## Rb3Pt2Sc3S10 in C2/m
r2SCAN+rVV10 results
formation enthalpy: -1.5 eV atom⁻¹

## KNa(BH4)2 in R-3m
r²SCAN results
formation enthalpy: -0.4 eV atom⁻¹

## Ba₂MgOsO₆ in #225
r²SCAN results
formation enthalpy: -2.5 eV atom⁻¹

## WC-type zirconium monosulfide, no spin
r²SCAN results
formation enthalpy: -1.9 eV atom⁻¹

## CaEu₂BN₃ in #123
r²SCAN results
formation enthalpy: -1.2 eV atom⁻¹

## KCuMn3S4 in Ima2, no spin
GGA-PBE results
formation enthalpy: -0.6 eV atom⁻¹

## CoSn(BO₃)₂ in #148
r2SCAN+U results
formation enthalpy: -2.2 eV atom⁻¹

## lutetium oxychloride in #59
rev-vdW-DF2 results
formation enthalpy: -3.2 eV atom⁻¹
lab value: LuOCl (phase not stated): formation enthalpy -227 kcal/mol (298 K)

## Hf2Al in I4/mcm
r²SCAN results
formation enthalpy: -0.3 eV atom⁻¹

## ThTe in Fm-3m
r2SCAN+rVV10 results
formation enthalpy: -1.2 eV atom⁻¹

## BaCrO₃Cl₂ in #1
r2SCAN+rVV10 results
formation enthalpy: -2.2 eV atom⁻¹

## Be(HF₂)F in #19
GGA-PBE results
formation enthalpy: -2.6 eV atom⁻¹

## YTi₂Si₂ in #139
GGA-PBE results
formation enthalpy: -0.7 eV atom⁻¹

## CsCo₂S₂ in #139
r²SCAN results
formation enthalpy: -0.7 eV atom⁻¹

## Eu₂PCl in #166
r²SCAN results
formation enthalpy: -1.9 eV atom⁻¹

## SrCa₃MnO₅ in #11
r2SCAN+U results
formation enthalpy: -2.9 eV atom⁻¹

## vanadium dioxide in #141, no spin
r²SCAN results
formation enthalpy: -2.5 eV atom⁻¹
lab value: VO2 (II): formation enthalpy -721 kJ/mol, or -2.49 eV/atom (298 K)

## CsRbK₂Te₆ in #6, no spin
r²SCAN results
formation enthalpy: -0.9 eV atom⁻¹

## LaFe2Si3 in Cmcm
r²SCAN results
formation enthalpy: -0.5 eV atom⁻¹

## SrGaBO₄ in #9
r²SCAN results
formation enthalpy: -2.7 eV atom⁻¹

## CsMgFeF6 in Imma
r2SCAN+U results
formation enthalpy: -3.2 eV atom⁻¹

## Rb₂MnS₆ in #148
r²SCAN results
formation enthalpy: -0.8 eV atom⁻¹

## YIr₃B₂ in #191
r²SCAN results
formation enthalpy: -0.8 eV atom⁻¹

## Zr₃RhO in #63
r²SCAN results
formation enthalpy: -1.5 eV atom⁻¹